substitutional Nb on the Li site at the 180° (11-20) domain wall of LiNbO3 (R3c), Y-type wall, q = +4, defect at (0.25, 0.25, 0.25) in the rhombohedral cell of the paraelectric parent, 82 Å² of wall per defect by HSE06 on r2SCAN+rVV10 geometries (remark: not checked against measurements; uncorrected for its images' field, which can attract the wall) => magnitude of the energy change of the defect from one domain to the other 0.000 eV
Gd substituting for Hf at the 180° domain wall on (010) in ferroelectric orthorhombic (Pca2_1) Hf0.5Zr0.5O2, defect in charge state -1 at (0, 0, 0) of the nonpolar parent phase's cell, one per 53 Å² of wall, cations ordered in alternate (001) layers, tetragonal pattern conserved, polar layers in registry by r2SCAN+rVV10 (remark: not checked against measurements; uncorrected for its images' field, which can attract the wall) => magnitude of the energy change of the defect from one domain to the other 0.000 eV
Y on the Hf sublattice paired with a missing O atom at the 180° ferroelectric domain wall on (010) in polar orthorhombic (Pca2₁) HfO2, tetragonal distortion in antiphase across a Pbca-like boundary, polar layers not offset, net charge +1, pair at nonpolar parent coordinates (0, 0, 0) and (0.25, -0.25, -0.25), O site of coordination number 3, 53 Å² of boundary per pair by PBEsol on r2SCAN+rVV10 geometries (remark: not checked against measurements; the defect partly reverses its neighbours; the defect changes its form as the wall passes; uncorrected for its images' field, which can attract the wall) => magnitude of the energy change of the defect from one domain to the other 0.072 eV
a vacancy of O at the 180° domain wall on (100) in polar orthorhombic (Pca21) HfO2, with the tetragonal pattern reversed and the polar layers in register, charge 0, defect at (0.25, 0.75, 0.25) of the non-polar parent's cell, 3-fold O site, one defect per 51 Å² of wall by HSE06 on r2SCAN+rVV10 geometries (remark: not checked against measurements) => magnitude of the energy change of the defect from one domain to the other 0.001 eV
Ti in place of Hf at the 180° domain wall on (100) in polar orthorhombic (Pca21) HfO2, with the tetragonal pattern kept and the polar layers in register, charge 0, defect at (0, 0, 0) of the non-polar parent's cell, one defect per 51 Å² of wall by r2SCAN on r2SCAN+rVV10 geometries (remark: not checked against measurements) => magnitude of the energy change of the defect from one domain to the other 0.002 eV
W substituting for Hf at the 180° domain wall on (010) in ferroelectric orthorhombic (Pca2_1) Hf0.5Zr0.5O2, defect in charge state +2 at (0, 0, 0) of the nonpolar parent phase's cell, one per 53 Å² of wall, cations ordered in alternate (001) layers, tetragonal pattern conserved, polar layers in registry by r2SCAN+rVV10 (remark: not checked against measurements; uncorrected for its images' field, which can attract the wall) => magnitude of the energy change of the defect from one domain to the other 0.000 eV
Y on the Hf sublattice paired with a missing O atom at the 180° ferroelectric domain wall on (010) in polar orthorhombic (Pca2₁) Hf0.5Zr0.5O2, tetragonal pattern preserved, polar layers aligned, layered cation ordering along c, charge state +1, defect at (0, 0, 0) and (-0.25, -0.25, -0.25) in the nonpolar parent cell, 3-fold coordinated O site, one defect per 53 Å² of wall area by r2SCAN+rVV10 (remark: not checked against measurements; uncorrected for its images' field, which can attract the wall; the defect changes its form as the wall passes) => magnitude of the energy change of the defect from one domain to the other 0.082 eV
Al on the Hf sublattice paired with a missing O atom at the 180° ferroelectric domain wall on (010) in polar orthorhombic (Pca2₁) HfO2, tetragonal distortion in antiphase across a Pbca-like boundary, polar layers not offset, net charge +1, pair at nonpolar parent coordinates (0, 0, 0) and (-0.25, -0.25, 0.25), O site of coordination number 3, 53 Å² of boundary per pair by r2SCAN on r2SCAN+rVV10 geometries (remark: not checked against measurements; uncorrected for its images' field, which can attract the wall) => magnitude of the energy change of the defect from one domain to the other 0.000 eV
nitrogen on the oxygen sublattice at the 90-degree head-to-tail (011) domain wall in Pca21-phase HfO2, a twin that exchanges b and c, by the operation (a,c,b), charge -1, defect at (0.25, 0.75, 0.75) of the non-polar parent's cell, 3-fold O site, one defect per 74 Å² of wall by HSE06 on r2SCAN+rVV10 geometries (remark: not checked against measurements; the periodic cell distorts the wall's potential step; uncorrected for its images' field, which can attract the wall) => magnitude of the energy change of the defect from one domain to the other 0.000 eV
Al on the Hf sublattice paired with a missing O atom at the 180° ferroelectric domain wall on (100) in polar orthorhombic (Pca2₁) Hf0.5Zr0.5O2, tetragonal pattern flipped across the wall, polar layers lined up, alternating cation planes stacked along c, complex in the +1 charge state occupying (0, 0, 0) and (-0.25, -0.25, 0.25) of the nonpolar parent structure, 3-coordinated oxygen site, one complex every 51 Å² of wall by LDA on r2SCAN+rVV10 geometries (remark: not checked against measurements; uncorrected for its images' field, which can attract the wall) => magnitude of the energy change of the defect from one domain to the other 0.014 eV
Sr substituting for Hf at the 180° domain wall on (010) in ferroelectric orthorhombic (Pca2_1) HfO2, tetragonal order parameter of equal sign on both sides, polar layers in registry, charge q = -2, defect at (0, 0, 0) referred to the nonpolar parent cell, 53 Å² of wall per defect by PBEsol on r2SCAN+rVV10 geometries (remark: not checked against measurements; uncorrected for its images' field, which can attract the wall) => magnitude of the energy change of the defect from one domain to the other 0.000 eV
Ce substituting for Hf at the 180° domain wall on (100) in ferroelectric orthorhombic (Pca2_1) HfO2, tetragonal order parameter of equal sign on both sides, polar layers in registry, charge q = 0, defect at (0, 0, 0) referred to the nonpolar parent cell, 51 Å² of wall per defect by r2SCAN on r2SCAN+rVV10 geometries (remark: not checked against measurements) => magnitude of the energy change of the defect from one domain to the other 0.005 eV
La on the Hf sublattice paired with a missing O atom at the 180° ferroelectric domain wall on (100) in polar orthorhombic (Pca2₁) Hf0.5Zr0.5O2, tetragonal pattern flipped across the wall, polar layers lined up, alternating cation planes stacked along c, complex in the +1 charge state occupying (0, 0, 0) and (0.25, -0.25, -0.25) of the nonpolar parent structure, 3-coordinated oxygen site, one complex every 51 Å² of wall by r2SCAN+rVV10 (remark: not checked against measurements; the defect partly reverses its neighbours; the defect changes its form as the wall passes; uncorrected for its images' field, which can attract the wall) => magnitude of the energy change of the defect from one domain to the other 0.234 eV
a vacancy of O at the 180° domain wall on (010) in polar orthorhombic (Pca21) Hf0.5Zr0.5O2, with the tetragonal pattern kept and the polar layers in register, cations ordered in planes that alternate along c, at +1% biaxial strain across the polar axis, charge +2, defect at (0.25, 0.75, 0.25) of the non-polar parent's cell, 3-fold O site, one defect per 53 Å² of wall by PBEsol on r2SCAN+rVV10 geometries (remark: not checked against measurements; the periodic cell distorts the wall's potential step; uncorrected for its images' field, which can attract the wall) => magnitude of the energy change of the defect from one domain to the other 0.007 eV
La on the Zr sublattice paired with a missing O atom at the 180° ferroelectric domain wall on (010) in polar orthorhombic (Pca2₁) ZrO2, tetragonal distortion in antiphase across a Pbca-like boundary, polar layers not offset, net charge +1, pair at nonpolar parent coordinates (0, 0, 0) and (-0.25, -0.25, 0.25), O site of coordination number 3, 54 Å² of boundary per pair by HSE06 on r2SCAN+rVV10 geometries (remark: not checked against measurements; uncorrected for its images' field, which can attract the wall; the defect changes its form as the wall passes) => magnitude of the energy change of the defect from one domain to the other 0.002 eV
Gd_Al substitutional defect at the 180° DW on (21-30) in wz-AlN, IDB* model, kink interval 2½ cells, step mechanism: kink motion, charge: 0, wall area per defect: 82 Å² by r2SCAN+rVV10 (remark: not checked against measurements) => magnitude of the energy change of the defect from one domain to the other 0.000 eV
Si substituting for Zr at the 180° domain wall on (010) in ferroelectric orthorhombic (Pca2_1) ZrO2, tetragonal order parameter of equal sign on both sides, polar layers in registry, charge q = 0, defect at (0, 0, 0) referred to the nonpolar parent cell, 54 Å² of wall per defect by HSE06 on r2SCAN+rVV10 geometries (remark: not checked against measurements; the defect partly reverses its neighbours) => magnitude of the energy change of the defect from one domain to the other 0.001 eV
ferroelectric Pca21 HfO2 with the La_Hf–V_O pair at a head-to-tail 90° (011) domain wall, a twin that exchanges b and c, by the operation (a,c,b), charge +1, defect at (0.5, 0, 0.5) and (0.25, -0.25, 0.75) of the non-polar parent's cell, 3-fold O site, one defect per 74 Å² of wall by LDA on r2SCAN+rVV10 geometries (remark: not checked against measurements; the periodic cell distorts the wall's potential step; uncorrected for its images' field, which can attract the wall) => magnitude of the energy change of the defect from one domain to the other 0.326 eV
Si substituting for Hf at the 180° domain wall on (010) in ferroelectric orthorhombic (Pca2_1) Hf0.5Zr0.5O2, with the tetragonal pattern kept and the polar layers in register, cations ordered in planes that alternate along c, at +1% biaxial strain across the polar axis, charge 0, defect at (0, 0, 0) of the non-polar parent's cell, one defect per 53 Å² of wall by r2SCAN+rVV10 (remark: not checked against measurements; the defect partly reverses its neighbours) => magnitude of the energy change of the defect from one domain to the other 0.000 eV
Y on the Zr sublattice paired with a missing O atom at the 180° ferroelectric domain wall on (010) in polar orthorhombic (Pca2₁) ZrO2, unreversed tetragonal mode, in-register polar layers, q = +1, pair at nonpolar parent positions (0, 0, 0) and (-0.25, -0.25, 0.25), O site (CN = 3), A_DW = 54 Å² per pair by HSE06 on r2SCAN+rVV10 geometries (remark: not checked against measurements; uncorrected for its images' field, which can attract the wall) => magnitude of the energy change of the defect from one domain to the other 0.032 eV
proton bound to O at the 180° domain wall on (11-20) in R3c LiTaO3, Y-type wall, q = +1, defect at (0.25, 0.625, 0.875) in the rhombohedral cell of the paraelectric parent, 81 Å² of wall per defect by HSE06 on r2SCAN+rVV10 geometries (remark: not checked against measurements; uncorrected for its images' field, which can attract the wall) => magnitude of the energy change of the defect from one domain to the other 0.004 eV
Al on the Zr sublattice paired with a missing O atom at the 180° ferroelectric domain wall on (100) in polar orthorhombic (Pca2₁) ZrO2, with the tetragonal pattern reversed and the polar layers in register, charge +1, defect at (0, 0, 0) and (-0.25, -0.25, 0.25) of the non-polar parent's cell, 3-fold O site, one defect per 51 Å² of wall by HSE06 on r2SCAN+rVV10 geometries (remark: not checked against measurements; uncorrected for its images' field, which can attract the wall) => magnitude of the energy change of the defect from one domain to the other 0.013 eV
Si substituting for Hf at the 180° domain wall on (010) in ferroelectric orthorhombic (Pca2_1) HfO2, tetragonal order parameter of equal sign on both sides, polar layers in registry, charge q = 0, defect at (0, 0, 0) referred to the nonpolar parent cell, 53 Å² of wall per defect by HSE06 on r2SCAN+rVV10 geometries (remark: not checked against measurements) => magnitude of the energy change of the defect from one domain to the other 0.000 eV
dopant–vacancy pair (Mn on Ti, vacancy on O) at the 180° domain wall parallel to (100) in tetragonal PbTiO3, with a and b clamped to SrTiO3, charge 0, defect at (0.5, 0.5, 0.5) and (0.5, 0.5, 0) of the non-polar parent's cell, one defect per 65 Å² of wall by r2SCAN on r2SCAN+rVV10 geometries (remark: not checked against measurements; the defect partly reverses its neighbours) => magnitude of the energy change of the defect from one domain to the other 0.278 eV
V_O at the 180° domain wall parallel to (100) in the polar orthorhombic Pca2₁ phase of ZrO2, with the tetragonal pattern reversed and the polar layers in register, charge 0, defect at (0.25, 0.75, 0.25) of the non-polar parent's cell, 3-fold O site, one defect per 51 Å² of wall by PBEsol on r2SCAN+rVV10 geometries (remark: not checked against measurements) => magnitude of the energy change of the defect from one domain to the other 0.001 eV
Gd in place of Zr at the 180° domain wall on (010) in polar orthorhombic (Pca21) ZrO2, with the tetragonal pattern kept and the polar layers in register, charge -1, defect at (0, 0, 0) of the non-polar parent's cell, one defect per 54 Å² of wall by HSE06 on r2SCAN+rVV10 geometries (remark: not checked against measurements; uncorrected for its images' field, which can attract the wall) => magnitude of the energy change of the defect from one domain to the other 0.001 eV
Ce substituting for Hf at the 180° domain wall on (100) in ferroelectric orthorhombic (Pca2_1) Hf0.5Zr0.5O2, with the tetragonal pattern reversed and the polar layers in register, cations ordered in planes that alternate along c, charge 0, defect at (0, 0, 0) of the non-polar parent's cell, one defect per 51 Å² of wall by PBEsol on r2SCAN+rVV10 geometries (remark: not checked against measurements) => magnitude of the energy change of the defect from one domain to the other 0.001 eV
O-bound H⁺ at the 180° DW on (100) in o-ZrO2 (Pca2_1), same tetragonal distortion in both domains, no polar-layer offset, q = +1, defect at nonpolar parent coordinates (0.25, 0.75, 0.25), 3-coordinate O site, 51 Å² of DW per defect by PBEsol on r2SCAN+rVV10 geometries (remark: not checked against measurements; uncorrected for its images' field, which can attract the wall) => magnitude of the energy change of the defect from one domain to the other 0.005 eV